First-principles data

Ir(111) on KCl(001) (rock salt structure) was studied in r2SCAN+rVV10, where its equilibrium interface separation d_eq equals 2.60 Å.
Pd(001) on X2 oxyorthosilicate-structured Y₂SiO₅(−111) was studied in r2SCAN+rVV10, where its equilibrium interface separation d_eq equals 1.66 Å.
Re(0001) on ilmenite-structured MgTiO₃(10−14) was studied in r2SCAN+rVV10, where its equilibrium interface separation d_eq equals 1.46 Å.
Pt(111) on Ga₂O₃(11−20) (corundum type) was studied in r2SCAN+rVV10, where its equilibrium interface separation d_eq equals 1.93 Å.
Within r2SCAN+rVV10, Al(111) on rutile-structured IrO₂(101) is found to have an equilibrium interface separation d_eq of 0.91 Å.
Pd(111) on Ti-terminated aluminium diboride-structured TiB₂(0001) was studied in r2SCAN+rVV10, where its equilibrium interface separation d_eq equals 2.17 Å.
Ni(111) on CrB-structured NbB(111) was studied in r2SCAN+rVV10, where its equilibrium interface separation d_eq equals 1.59 Å.
Within r2SCAN+rVV10, Re(0001) on wurtzite-structured GaN(11−20) is found to have an equilibrium interface separation d_eq of 1.41 Å.
Within r2SCAN+rVV10, CuZn(110) on Ga2O3(010) (β-gallia structure) is found to have an equilibrium interface separation d_eq of 2.11 Å.
Within r2SCAN+rVV10, Pt(111) on SiO2(110) (rutile structure) is found to have an equilibrium interface separation d_eq of 2.01 Å.
Within r2SCAN+rVV10, Cu(111) on GeO₂(100) (rutile type) is found to have an equilibrium interface separation d_eq of 2.19 Å.
Within r2SCAN+rVV10, NiAl(110) on TiO2-terminated cubic perovskite-structured SrTiO₃(001) is found to have an equilibrium interface separation d_eq of 2.05 Å.
Within r2SCAN+rVV10, Al(111) on SrF2(111) (fluorite structure) is found to have an equilibrium interface separation d_eq of 2.45 Å.
Co(0001) on orthorhombic perovskite-structured CaZrO₃(001) was studied in r2SCAN+rVV10, where its equilibrium interface separation d_eq equals 1.50 Å.
Ir(001) on In₂O₃(110) (bixbyite type) was studied in r2SCAN+rVV10, where its equilibrium interface separation d_eq equals 1.53 Å.
Ir(111) on Sn-terminated 211 MAX-structured Ti₂SnC(0001) was studied in r2SCAN+rVV10, where its equilibrium interface separation d_eq equals 2.30 Å.